| compound | symmetry | case | functional | remark | result |
|---|---|---|---|---|---|
| thermal ALD of NiSi on Ni/Si-terminated NiSi(010) (axes b < a < c) from NiCp2, then SiH3N(CH3)2 | - | doses: 10 Pa for 2 s then 100 Pa for 10 s, with 5 s purges | a mean-field microkinetic model on optB88-vdW//rev-vdW-DF2 (worse than guessing on published processes) | this model missed its lab check; growth from the precursor alone may be false; the model has no sink for the precursor's carbon, so any that stays limits growth; no growth of NiSi, with solid C favoured; that may be false, as this functional puts deposition too far uphill; not yet steady; a gap in growth may be false, as a full layer can jam in the model | net Ni gain per ALD cycle at a substrate temperature of 200 °C 0.00 atoms/nm²; net Si gain per ALD cycle at a substrate temperature of 200 °C 0.0086 atoms/nm² |
| amorphous GeS2 | - | reaction S-S + H2O → S-OH + H-S of one molecule with one S-S bond, at one 2.06 Å bond picked for a low transition state, with the attacked S bonded to 1 S and 1 Ge, and the leaving S to 1 S and 1 Ge at an angle of 100° to the bond | rev-vdW-DF2 on r2SCAN+rVV10 geometries | the same calculation in r2SCAN+rVV10 missed its lab check on reaction energies; a learned potential made the glass | ΔE$_{r}$ with respect to the isolated gas molecule and the empty glass host (exothermic if < 0) 0.92 eV |
| zero-bias junction of FE ZrO$_{2}$(001) (Pca2_1) with Ti-terminated TiN(111) on both sides | - | 8 cation planes thick, rock-salt TiN strained to fit the film, abrupt single-domain model, polarization counted from cubic fluorite, with 1/2 O added and 1/2 H added for each outermost cation at its top interface, polarized away from the top interface, at the interface that the polarization points toward | r2SCAN+rVV10 | not checked against measurements; the film reconstructed here | density of atomic contacts across the interface between film-side O and electrode-side Ti 22.5 per nm²; d$_{min}$(O_film–Ti_electrode) 2.01 angstrom; mean separation of film O and electrode Ti atoms in contact across the interface 2.16 angstrom; density of atomic contacts across the interface between film-side Zr and electrode-side Ti 23.8 per nm²; d$_{min}$(Zr_film–Ti_electrode) 2.74 angstrom; mean separation of film Zr and electrode Ti atoms in contact across the interface 3.24 angstrom |
| the aqueous cleavage of the Si-O bond of SiH(GeH3)2-OH (a cluster model of SiGe) by HF with H3O⁺ | - | 3 further explicit waters, etchant at 1 mol/L, its parts already together, an alternative to the lowest path found, direct path with no adduct | ωB97M-V/C-PCM//B3LYP-D4 | this method missed its lab check | ΔG‡(25 °C, largest rise from reactants or any earlier minimum) 48.8 kJ/mol |
| rutile GeO2 | P42/mnm | Os on Ge's site, charge +2, atom: Ge with 6 O at 1.83 to 1.98 Å, 3.5 Å from the defect | r2SCAN ΔSCF | such values missed their lab check | Ge 2p XPS chemical shift relative to the defect-free host 0.67 eV; Ge 2p initial-state CLS vs. defect-free bulk 0.73 eV; ΔE$_{B}$(Ge 2p) due to final-state effects (vs. the pristine host) -0.06 eV |
| a-InGaZnO (In:Ga:Zn = 2:1:3) | - | O atom (bonded to 3 In and 1 Zn; 3.91 Å from the defect) at interstitial H (charge -1; as H on metal; nearest metals Zn at 1.6 Å, In at 1.9 Å, In at 3.1 Å, In at 3.3 Å and Zn at 3.5 Å) | DFT (r2SCAN) | such values missed their lab check; a learned potential made the glass; usually not the lowest form at this charge | oxygen-17 quadrupolar coupling C_Q 2.30 MHz; quadrupole asymmetry parameter η 0.17 |
| BiSbTe$_{3}$ | #10 | palladium at the antimony position, an ordered alloy | r2SCAN+rVV10 | - | net atomic charge of Pd from Bader analysis, defect charge state 0 -0.01 e; net atomic charge of Pd from Bader analysis, defect charge state -1 -0.06 e; net atomic charge of Pd from Bader analysis, defect charge state -3 -0.28 e |
| a-Ga-Zn-O (cation ratio Ga:Zn = 1:2) | - | O atom (bonded to 2 Ga and 1 Zn; 2.42 Å from the defect) at an O vacancy holding two H (charge +2; as one H on metal and a hydroxyl; the missing O was bonded to 1 Ga and 3 Zn; nearest metals Ga at 1.7 Å, Zn at 2.1 Å, Zn at 2.3 Å, Zn at 2.9 Å and Ga at 3.4 Å) | HSE06 on r2SCAN geometries | such values missed their lab check; a learned potential made the glass | oxygen-17 quadrupolar coupling C_Q 5.67 MHz |
| Rh | #225 | free-standing (110) nanofilm (thickness 1.21 nm), 9 atomic layers, with 9.8 H atoms/nm² adsorbed in an ordered layer on the top face | PBEsol on rescaled r2SCAN geometries | not checked against measurements | [E(slab + n H) − E(slab) − (n/2) E(H$_{2}$)]/n without ZPE -0.68 eV |
| Co(acac)3 adsorbed on Co/Si-terminated CoSi(100) precovered with 20.5 Co per nm² | - | 1.56 nm² cell, acac: acetylacetonate | rev-vdW-DF2 | - | shortest C-Co distance (adsorbate C, surface Co) 1.97 angstrom; shortest O-Co distance (adsorbate O, surface Co) 1.95 angstrom; shortest H-Co distance (adsorbate H, surface Co) 1.70 angstrom; longest intra-adsorbate C-C bond length 1.51 angstrom; r$_{max}$(Co–O), adsorbate-internal bonds 1.96 angstrom; r$_{max}$(C–O), adsorbate-internal bonds 1.42 angstrom |
| hydroxylated monoclinic HfO2(-111), with 2.3 terminal OH and 2.3 bridging OH per nm² | - | V atom (in Cl2OV; bonded to O and 2 Cl, and to 2 O of the surface) of the adsorbed product of the step O-H* + VOCl3 → O-VOCl2* + HCl, coverage 0.76 per nm² | r2SCAN ΔSCF on r2SCAN+rVV10 geometries | not checked against measurements; the product may have lower forms; less sure, as electrons probably drifted into a level that the hole pulls down; less sure for a transition metal in a compound | V 2p3/2 core-level shift relative to V bonded to O and 3 Cl in gas-phase VOCl$_{3}$ -2.11 eV; final-state effect on the V 2p3/2 BE shift, referenced to V bonded to O and 3 Cl in the gas-phase VOCl$_{3}$ molecule -1.74 eV |
| Zr(C$_{2}$H$_{4}$)F$_{3}$ at Al-terminated ZrAl$_{3}$(110) (D0₂₃ phase) | - | - | optB88-vdW//rev-vdW-DF2 | the same calculation in rev-vdW-DF2 missed its lab check | ΔE$_{f}$ [Zr(s), CH$_{4}$(g), HF(g), H$_{2}$(g) reference] -5.57 eV |